Calculated properties

1. surface reaction IrF₃_ads → IrF₂_ads + F_ads on single-crystal Ir(100): RPBE//rev-vdW-DF2 (remark: this method puts whole depositions too far uphill) ΔE_r (each adsorbed species calculated separately) -0.62 eV
2. surface reaction CH₂C(O)CHC(CH₂)O(ads) + O(ads) → CH₂C(O)CHC(CH)O(ads) + OH(ads) on Rh(100): rev-vdW-DF2 (remark: not checked against measurements) ΔE_r (each adsorbed species calculated separately) 0.21 eV